Crystal  Space group  System  Functional  Result
LaBr₂I  Cmcm  -  GGA-PBEsol  unit-cell edge length a 4.310 angstrom; length of lattice vector b 13.11 angstrom; c lattice constant 9.219 angstrom; mass per unit volume 5.429 g/cc; mean distance to the closest neighbouring atom 3.078 angstrom; average distance d_avg from I to the 2 nearest atoms 3.175 angstrom
intermetallic Ti₃Fe₂Zn  P4/mmm  at p = 5 GPa  r2SCAN+rVV10  calculated VBM–CBM gap 0.00 eV